{"compound": "2H-MoSe2 (P63/mmc) doped on the Se site to As/(As + Se) = 6.25% (2.0×10²¹ cm⁻³)", "system": "bulk layered material, ordered neutral dopants, lattice constants fixed at pristine r2SCAN+rVV10 values, SOC neglected", "method": "LAK on r2SCAN+rVV10 geometries", "remark": "the same calculation in HSE06 missed its lab check", "optical m* (undoped host, RBA, same hole density p) [mₑ]": 1.05, "unscreened ħω_p (undoped host, rigid bands, same hole concentration) [eV]": 1.63}
{"compound": "TiSi", "space_group": "Pnma, #62", "system": "freestanding 0.5 nm thick membrane with (001) surface orientation, made, 8 atomic layers thick, each surface Si/Ti-terminated and cut 1.13 Å above the underlying Si/Ti layer, T = 300 K, current in the [100] direction", "method": "DFT (r2SCAN)", "remark": "not checked against measurements", "conductance per unit width in the ballistic limit [G₀/nm]": 2.65, "specific ballistic conductance Gb/A [×10¹⁵ S/m²]": 0.411, "conductance per unit cross section relative to bulk in the ballistic limit": 1.72, "conductivity relative to bulk at the same constant relaxation time": 1.47}
{"compound": "gaseous Ru(C2Me2)(CO)3", "system": "name: (2-butyne)tricarbonylruthenium", "method": "ωB97M-V//ωB97X-D3(BJ)", "remark": "not checked against measurements; far from the other functionals", "IP_ad [eV]": 7.04}
{"compound": "cyclo[CH(SiI)CHCHCHCH](ads) → C5H5(ads) + SiI(ads) over Co/Si-terminated CoSi (100)", "method": "r2SCAN+rVV10//rev-vdW-DF2", "remark": "not checked against measurements; the slab's lower magnetic state isn't used", "reaction energy for separately adsorbed reactants and products [eV]": 0.28}
{"compound": "the aqueous cleavage of the Si-Sn bond of SiF3-SnH3 (a cluster model of SiGeSn) by HF2⁻", "system": "3 further explicit waters, etchant at 1 mol/L, associative path", "method": "r2SCAN-D4/SMD//B3LYP-D4", "remark": "this method missed its lab check", "G(reactant complex) − G(separated reactants) at 25 °C [kJ mol⁻¹]": 18.3, "G(first intermediate, adduct) − G(separated reactants) at 25 °C [kJ mol⁻¹]": -13.4, "G(TS2) − G(separated reactants) for the Si–F bond-forming and H-transfer step at 25 °C [kJ mol⁻¹]": -6.8, "ΔG of the second intermediate vs. separated reactants (adduct, 25 °C) [kJ mol⁻¹]": -29.9, "Gibbs free energy change from the isolated reactants to transition state 3 (silicon–tin bond scission) at 25 °C [kJ mol⁻¹]": -25.8, "ΔG(INT3) vs. separated reactants (bond broken, new group on the center, 25 °C) [kJ mol⁻¹]": -43.7}
{"compound": "[SiO(OH)3]⁻ + C6H8O7 = [Si(C6H6O7)(OH)3]⁻ + H2O (aqueous)", "system": "ligand, in any protonation state: citrate", "method": "PBE0-D3(BJ)/SMD//B3LYP-D4 with no outer waters", "remark": "not checked against measurements, and ωB97M-V/SMD's mean absolute error on binding constants is 8.1 log units", "decadic logarithm of Keq at 25 °C": 11.3}
{"compound": "cubic In2O3", "system": "pair made of an oxygen-site vacancy and a silicon-for-indium substitution (V_O–Si_In), ground-state configuration in each charge state", "method": "hybrid DFT (HSE06)", "remark": "not checked against measurements", "ΔE^f (q = +3, EF = Ev, hydrostatic, ΔV/V0 = -1.5%) [meV]": -56, "ΔE^f (q = +3, EF = Ev, hydrostatic, ΔV/V0 = +1.5%) [meV]": 33, "strain-induced change in formation energy of the defect in charge state +3 with the Fermi level at the valence band maximum, most favourable orientation, (001) biaxial strain of -2% [meV]": -80, "strain-induced change in formation energy of the defect in charge state +3 with the Fermi level at the valence band maximum, most favourable orientation, (001) biaxial strain of +2% [meV]": 18, "E_form(ε = -1%) − E_form(ε = 0), uniaxial σ ∥ [110], q = +3, EF = EV, lowest-energy orientation [meV]": -76, "E_form(ε = +1%) − E_form(ε = 0), uniaxial σ ∥ [110], q = +3, EF = EV, lowest-energy orientation [meV]": -61}
{"compound": "bare (0001) face of ruthenium", "system": "reaction TiCl4 → TiCl3* + Cl* at a full inhibitor layer of acetic acid (bound by AcOH → C2H3O2* + ½ H2; 7.6 per nm²), less one molecule per cell,, 1.57 nm² periodic slab model", "method": "r2SCAN+rVV10", "remark": "not checked against measurements; from a constrained structure, not a true saddle; includes a rearrangement of the surface; the top may be a constrained point on the way into the layer", "transition-state level, with the zero of energy at the separated reactants [eV]": -0.28, "ETS(inhibited) − ETS(uninhibited), each at its best site [eV]": 3.04}
{"compound": "amorphous InGaZnO4 (a-InGaZnO4)", "system": "O atom (neighbours Ga at 1.98 Å (which has 5 O), In at 2.08 Å (4 O), In at 2.16 Å (6 O), In at 2.32 Å (7 O); 4.0 Å from the defect) at an O vacancy (charge +2; the missing O was bonded to 1 In, 2 Ga and 1 Zn; nearest metals Ga at 2.2 Å, Ga at 2.2 Å, In at 2.3 Å, Zn at 2.7 Å and In at 3.3 Å)", "method": "LAK with a full core hole on r2SCAN geometries", "remark": "such values missed their lab check; a learned potential made the glass", "O K-edge XANES onset shift (same atom, with defect minus without) [eV]": 0.15, "shift in the center of gravity of the O K-edge absorption relative to the same atom without the defect [eV]": 0.12}
{"compound": "the reaction Mo(NH2)(CO)2* → Mo(CO)2* + NH2* on Mo/N-terminated β-Mo2N(001)", "method": "optB88-vdW//rev-vdW-DF2", "remark": "the same calculation in rev-vdW-DF2 missed its lab check; the surface itself rearranges", "ETS − EIS, with the adsorbed reactant as initial state [eV]": 1.33}
{"compound": "oxidative addition reaction [Ru(tmm)(CO)2] + Si2H6 → [Ru(SiH3)2(tmm)(CO)2] in the gas phase", "system": "tmm: trimethylenemethane", "method": "ωB97M-V//ωB97X-D3(BJ)", "remark": "this method missed its lab check on transition metals' reaction enthalpies; the bond is only partly broken in the product", "enthalpy of reaction at 298 K [kJ mol⁻¹]": -140.7, "reaction free energy ΔG at 100 °C and 1 bar [kJ mol⁻¹]": -71.8, "reaction free energy ΔG at 200 °C and 1 bar [kJ mol⁻¹]": -53.1, "reaction free energy ΔG at 300 °C and 1 bar [kJ mol⁻¹]": -34.4, "reaction free energy ΔG at 400 °C and 1 bar [kJ mol⁻¹]": -15.9}
{"compound": "bare (111) face of copper", "system": "reaction iPrOH → C3H7O* + H* (by C-H scission; iPrOH = isopropanol), 0.88 nm² periodic slab model", "method": "rev-vdW-DF2//r2SCAN+rVV10", "remark": "r2SCAN+rVV10 missed its lab check on barriers; a structure isn't fully relaxed", "transition-state energy relative to the adsorbed state [eV]": 1.34, "transition-state level, with the zero of energy at the separated reactants [eV]": 0.82}
{"compound": "thermal ALD of Al3Sc on Al/Sc-terminated Al3Sc(111) from Sc(N(CH3)2)3, then AlCl3, then H2", "system": "doses: 10 Pa for 2 s then 100 Pa for 10 s then 100 Pa for 10 s, with 5 s purges", "method": "a mean-field microkinetic model on r2SCAN+rVV10//rev-vdW-DF2 (worse than guessing on published processes)", "remark": "this model missed its lab check; growth from the precursor alone may be false; the model has no sink for the precursor's carbon, so any that stays limits growth; saturation is unsure, as dense layers rebuild the surface; no growth of Al3Sc, with solid ScN favoured; that may be false, as this functional puts deposition too far uphill; not yet steady", "net number of Al atoms deposited per unit area per cycle at 100 °C [atoms/nm²]": 0.00, "net number of Sc atoms deposited per unit area per cycle at 100 °C [atoms/nm²]": 0.00}
{"compound": "MgO", "space_group": "Fm-3m, #225", "system": "phosphorus-for-oxygen substitution (P_O), q = +2, S = 1/2, approximately C2 symmetry", "method": "r2SCAN on HSE06 geometries", "remark": "this charge is never the stable one", "summed spin population Σρ(Mg) [electrons]": 0.13, "summed spin population Σρ(O) [electrons]": 0.31, "summed spin population Σρ(P) [electrons]": 0.56}
{"compound": "hydroxylated w-ZnO(0001) with a bridging OH coverage of 5.6 nm⁻²", "system": "O atom (bonded to Mo) of intact adsorbed MoO2Cl2, coverage 0.92 × 10¹⁴ cm⁻²", "method": "r2SCAN ΔSCF on r2SCAN+rVV10 geometries", "remark": "its lab check passed, but had no case like this; the slab has an unscreened polarization field; partly dissociated, with a bond stretched by over 18%; the slab's own field lowers the top's lines by roughly 0.2 eV against the substrate's; a bond of the surface opens; less sure, as electrons probably drifted into a level that the hole pulls down", "BE(O 1s) relative to E_vac of the surface prior to adsorption (single-line experimental calibration) [eV]": 534.24, "O 1s chemical shift referenced to the substrate's own O 1s line [eV]": 0.97}
{"compound": "BaCu2Ga", "space_group": "R-3m, #166", "method": "PBEsol + Boltzmann transport with electron-phonon scattering", "remark": "the same calculation in r2SCAN missed its lab check on Hall coefficients for a constant mean free path; so anisotropic that a polycrystal's value can lie far from the mean", "ordinary low-field Hall coefficient RH for B ∥ a at 295 K (negative for electrons) [×10⁻¹⁰ m³/C]": 1.15, "low-field ordinary RH (295 K, H ∥ c) [×10⁻¹⁰ m³/C]": 1.53, "ordinary Hall effect (OHE) coefficient averaged over orientations at 295 K (weak field, negative for electrons) [×10⁻¹⁰ m³/C]": 1.27, "phonon-limited Hall mobility at 295 K from direction-averaged transport coefficients [cm²/Vs]": 5.5}